First-principles data

(101)-oriented alpha-cristobalite SiO2 with 4.9 Q3 Si-OH surface sites per nm², band of the antisymmetric C-H stretch of CH3 bonded to Si (6 modes per cell) at the reacting site before the step O-SiMe3* + SiCl4 → O-SiCl3* + SiMe3Cl (earlier: SiMe3(NMe2) binds at O-H and loses NMe2 as HNMe2), cell area 1.6 nm² by rev-vdW-DF2 (remark: such values missed their lab check in r2SCAN+rVV10) -> harmonic wavenumber (intensity-weighted mean) 3010 cm-1